{"formula": "two-atom system of uncharged C and Y in free space", "case": "lowest state identified, spin-unrestricted SCF", "xc": "scalar-relativistic r2SCAN", "net number of unpaired spins (0.4 Å apart)": 1, "net number of unpaired spins (0.45 Å apart)": 1, "net number of unpaired spins (0.5 Å apart)": 1, "net number of unpaired spins (0.6 Å apart)": 1, "net number of unpaired spins (0.7 Å apart)": 1, "net number of unpaired spins (0.8 Å apart)": 1}
{"formula": "isolated neutral Y–Y diatomic system", "case": "lowest state identified, spin-unrestricted SCF", "xc": "scalar-relativistic MP2", "remark": "unlike r2SCAN's", "net number of unpaired spins (1.8 Å apart)": 0.00, "net number of unpaired spins (2.4 Å apart)": 0.00}